DFT results

Fe2Pt3Ni (P2/m, #10) by DFT (PBE) → magnetization M 1.3 μB/atom
In6AlGaP8 (P1, #1) by PBE+D3 (remark: doubtful: it includes the strain energy of another functional's geometry) → mixing energy relative to In3GaP4 and In3AlP4 in the Cm structure 0.202 meV per atom
(001) magnesium oxide surface (Fm-3m, #225), 8.4 Å thick film by PET-OMAD-S (machine-learned potential) → surface energy σ 1.0 J/m^2; vs measured: surface energy 1.15 J/m² (rock-salt, (001) face)
ZrTiS2Se2 (P3m1, #156), substitutional arsenic on the selenium site (As_Se) (next to 3 Zr), biaxial ε∥ = -3% on (0001), 25% As by LDA (VWN) → calculated HOMO-LUMO gap 0.000 eV